Computed values

| Compound | Space group | System | Functional | Remark | Result |
|---|---|---|---|---|---|
| a 6-atom Re cluster on bare AlN(10-10) | - | unreacted with the surface | PBEsol | the same calculation in r2SCAN+rVV10 missed its lab check; a larger cell may hold a lower, longer shape; the flat form isn't level | energy of the heaped or upright form less the flat-lying form 0.92 eV |
| a-InGaO (In:Ga = 1:5) | - | O atom (bonded to 3 Ga; 2.67 Å from the defect) at an O vacancy holding one H (charge +1; as H on metal; the missing O was bonded to 3 Ga; nearest metals Ga at 1.8 Å, Ga at 2.0 Å, Ga at 2.1 Å, Ga at 3.1 Å and Ga at 3.6 Å) | HSE06 on r2SCAN geometries | such values missed their lab check; a learned potential made the glass | quadrupole coupling C_Q of ¹⁷O 5.68 MHz |
| short-circuited TiN(111)/wz-Al₀.₆₇Sc₀.₃₃N(0001)/TiN(111) heterostructure with each electrode terminated by its Ti plane | - | 8 cation planes thick, ordered alloy with zigzag chains of the rarer cation, rock-salt TiN strained to fit the film, single domain, with 1/3 F added for each outermost cation at its top interface, polarized toward the top interface, planes counted from the interface that the polarization points away from | r2SCAN+rVV10 | not checked against measurements; the electrode is strained by up to 5.6% | density of states at the Fermi level in cation plane 1 0.053 per eV per cation; density of states at the Fermi level in cation plane 2 0.0067 per eV per cation; density of states at the Fermi level in cation plane 3 0.00070 per eV per cation; density of states at the Fermi level in cation plane 4 8.1e-05 per eV per cation; density of states at the Fermi level in cation plane 5 6.8e-05 per eV per cation; density of states at the Fermi level in cation plane 6 0.00027 per eV per cation |
| hexagonal tantalum nitride | P-62m, no. 189 | P bound to the N vacancy, P coordinated by 5 Ta and 2 N, vacancy formation energy included, P from PH₃ releasing H₂, removed N referenced to elemental N | r2SCAN+rVV10 on rescaled r2SCAN geometries | not checked against measurements | solution energy (without zero-point energy) 4.39 eV; solution energy (with zero-point energy from r2SCAN) 4.24 eV |
| tetragonal molybdenum disilicide | I4/mmm, no. 139 | Re diffusing by the vacancy mechanism, substituting for Mo, as a complex with a vacant Mo site | PBEsol on r2SCAN geometries | the same calculation in r2SCAN missed its lab check; may not be converged with the cell's size; a structure wasn't relaxed in its final electronic state; an upper bound | activation energy of diffusion at a fixed vacancy concentration 6.26 eV |
| cubic zirconium carbide | Fm-3m, no. 225 | migration of the Nb interstitial | r2SCAN | not checked against measurements | migration barrier (in all three dimensions) 1.64 eV; solution energy at the highest saddle (against bulk Nb) 9.81 eV |
| Si(111) with a full monolayer of F, one bound to each top Si atom | - | Cl atom (in C2H6AlCl; bonded to Al, and to Si of the surface) of reacted AlMe2Cl (turned into C2H6AlClF (with F from the slab, on Si)), adsorbate coverage of 0.87 per nm² | r2SCAN ΔSCF on r2SCAN+rVV10 geometries | not checked against measurements; an idealized termination; other products may be lower | core-level Cl 2p3/2 binding-energy shift (relative to Cl bonded to Al in gaseous AlMe2Cl) 0.68 eV; initial-state part of the Cl 2p3/2 shift (relative to Cl bonded to Al in gaseous AlMe2Cl) 2.91 eV; final-state (screening) part of the Cl 2p3/2 shift (relative to Cl bonded to Al in gaseous AlMe2Cl) -2.23 eV |
| Al-doped monoclinic Hf₀.₂₅Zr₀.₇₅O₂ (P21/c) with Al on 12.5% of cation sites and charge-compensating vacancies on 3.12% of O sites | - | σ = 0, single SQS configuration, Zr₂₁Hf₇Al₄O₆₂ | r2SCAN+rVV10 | not checked against measurements; a more distorted form of the stress-free polar phase is lower | energy relative to the polar Pca21 phase -42.2 meV per formula unit |
| monoclinic Al₇BN₈ | Cm, no. 8 | point defect Ta_{Al}, chemically ordered alloy, 4b site, 4 N neighbors, mean bond length 1.90 Å | DD-RSH-CAM | spin-orbit coupling matters here, and is left out; less sure for a partly filled d or f shell; the carriers may be the host's own; a charge may not be stable | transition level above valence band (-1/-2) 5.34 eV; transition level below conduction band (-1/-2) 0.55 eV |
| 4H-silicon carbide | - | Mg_{Si}–Be_{Si}, both defect sites at hexagonal (h) Si positions, net magnetization 1 μB in charge state -1 and 0 μB in charge state -2, with charge state -2 in a metastable structure | r2SCAN + one-dimensional multiphonon theory with HSE06 coupling | the spin is unsure; other routes probably dominate; such values missed their lab check badly, and real capture can be far faster | direct multiphonon capture cross-section at 300 K (hole capture at charge -2) 6.5e-16 cm² |
| hexagonal ruthenium | P6₃/mmc, no. 194 | random substitution of ruthenium by palladium, 3.1 for every 100 atomic sites of the perfect crystal | PBEsol | - | root-mean-square displacement of the atoms from their lattice sites 0.02 Å; largest principal strain against the perfect crystal at equal volume (in any cell, uncertain by up to 2 points) 0.1 % |
| polar o-phase (Pca21) ZrO₂ (100) film with 6 layers of metal ions and vacuum on both sides | - | polar c axis, coverage of 1 HF per 26 Å² on each face | one-shot HSE06 on r2SCAN+rVV10 orbitals and geometries | not checked against measurements; the bare film is only metastable | energy change from the bare film (per HF taken up, negative if favorable) -2.115 eV |
| AlCl/NiAl(100) adlayer system with Al termination | - | A = 1.0 nm² | RPBE//rev-vdW-DF2 | not checked against measurements | mean adsorption energy per adsorbate (negative if bound) (1.0 per nm²) -2.47 eV; mean adsorption energy per adsorbate (negative if bound) (3.0 per nm²) -2.17 eV; mean adsorption energy per adsorbate (negative if bound) (4.0 per nm²) -2.12 eV; mean adsorption energy per adsorbate (negative if bound) (5.0 per nm²) -2.02 eV; mean adsorption energy per adsorbate (negative if bound) (6.0 per nm²) -1.94 eV; mean adsorption energy per adsorbate (negative if bound) (7.0 per nm²) -1.86 eV |
| N2 adsorbed on fluorinated rutile TiO2(110), with 5.2 terminal F and 5.2 bridging F per nm² | - | coverage 0.87 per nm², intact | r2SCAN+rVV10 | the surface is metastable, as it has a lower form | shortest nonbonded distance from adsorbate N to surface Ti 3.91 Å; largest change in N-N bond length on adsorption 0.000 Å |
| gas-phase reaction RhF4 → RhF3 + F | - | - | CCSD(T)//PBE0-D3(BJ) | not checked against measurements; a large T1 diagnostic; the program warned about an electronic state | reaction enthalpy at 298 K 257.3 kJ/mol |
| reaction Rh(Cp)* + O* → Rh* + cyclo[CH(O)CHCHCHCH]* on Rh(100) | - | - | harmonic transition-state theory on optB88-vdW//rev-vdW-DF2 | the same calculation in rev-vdW-DF2 missed its lab check on barriers | log10 of the forward rate constant in s⁻¹ (200 °C, per site at unit coverages) -7.6; log10 of the forward rate constant in s⁻¹ (300 °C, per site at unit coverages) -4.3; log10 of the forward rate constant in s⁻¹ (400 °C, per site at unit coverages) -2.0; log10 of the backward rate constant in s⁻¹ (300 °C, per site at unit coverages) 1.2 |
| a-InZnO (In:Zn = 1:1) | - | O atom (bonded to 2 In and 1 Zn at 1.92 to 2.25 Å), sample 7, generated by quenching, no defect introduced | LAK on r2SCAN geometries | such values missed their lab check; a learned potential made the glass; the sign means little, as η is near 1 | quadrupole coupling C_Q of ¹⁷O -4.20 MHz |
| thermal ALD of W on W(110) from WH2Cp2, then O2, then CH3OH | - | doses: 10 Pa for 2 s then 100 Pa for 10 s then 100 Pa for 10 s, with 5 s purges | a mean-field microkinetic model on rev-vdW-DF2 (worse than guessing on published processes) | this model missed its lab check; the precursor already loosens a ligand as it lands; the model has no sink for the precursor's carbon, so any that stays limits growth; saturation is unsure, as dense layers rebuild the surface; self-limited growth | net W growth per cycle (200 °C) 0.54 atoms/nm² |
| hexagonal titanium | P6₃/mmc, no. 194 | La diffusing by the vacancy mechanism, substituting for Ti, as a complex with a vacant Ti site | r2SCAN | - | magnetic moment of La (in the lowest state) 0.06 μB; relaxation volume (in the lowest state) 3.6 Å³; shortest La-Ti distance (in the lowest state) 2.75 Å |
| monoclinic hafnia | - | F_{O}–Ba_{Hf}, charge 0, spin 1/2, on the O site with 3 Hf at a mean 2.08 Å, about C1 symmetry, nucleus: F with 2 Hf at 2.06 to 2.19 Å and 1 Ba at 2.40 Å, part of the defect, 4.95 Å from the atom with the most spin | PBEsol on HSE06 geometries | this charge is never the stable one | net spin on the atom (in its Voronoi cell) 0.000 electrons |
| wurtzite gallium nitride | - | point defect Ru_{Ga}, charge -1, spin 2, about Cs symmetry, nucleus: Ga with 4 N at 1.90 to 1.97 Å, 3.16 Å from the atom with the most spin, mean of 2 alike | PBEsol on HSE06 geometries | the ground state is unsure; the isotropic part lacks core polarization | isotropic ⁶⁹Ga hyperfine coupling a 11.8 MHz; axial ⁶⁹Ga hyperfine coupling b (A∥ = a + 2b) 0.78 MHz |
| Ir(111), with a quarter layer of O in fcc hollows (2×2) | - | Al atom (bonded to C and 2 Cl, and to O of the surface) of intact adsorbed AlMeCl2, coverage 0.98 per nm² | r2SCAN ΔSCF on r2SCAN+rVV10 geometries | not checked against measurements; at best metastable, as a reacted form is lower | core-level Al 2p3/2 binding-energy shift (relative to Al bonded to C and 2 Cl in gaseous AlMeCl2, after adding the adsorbate-free surface's work function) -2.45 eV; initial-state part of the Al 2p3/2 shift (relative to Al bonded to C and 2 Cl in gaseous AlMeCl2, after adding the adsorbate-free surface's work function) -0.40 eV; final-state (screening) part of the Al 2p3/2 shift (relative to Al bonded to C and 2 Cl in gaseous AlMeCl2, after adding the adsorbate-free surface's work function) -2.05 eV |
| bilayer of ZrSSe (Se-Zr-S from the bottom) on ZrS₂ in AbC CaB stacking | - | stacking listed bottom to top, anions in uppercase, layers strained to a common in-plane lattice constant | LDA | not checked against measurements | energy relative to AbC AbC stacking 82.33 meV per unit cell; interlayer spacing between the facing atomic planes 3.390 Å; electrostatic potential step (vacuum above minus below) 120.2 mV |
| α-AlF₃(01-12) at its sixfold-coordinated site | - | top Al atom (originally bonded to 6 F) carrying 3 acnac (the surface has 3 F fewer; acnac = 4-iminopent-2-en-2-olate), cell area 1.92 nm² | r2SCAN+rVV10 | a state may be metastable; crowded by its periodic images | Bader charge of the Al atom 2.62 e; total Bader charge of the ligands -2.42 e; outward displacement of the Al atom 0.81 Å; length of the Al atom's shortest bond to the surface 1.79 Å; number of the Al atom's remaining bonds to the surface 2 |